First-principles data

SrMgO4 (strontium magnesium oxide) (C2, #5) by r2SCAN meta-GGA => avg. NN distance at the Mg site (8 neighbors) 2.273 Å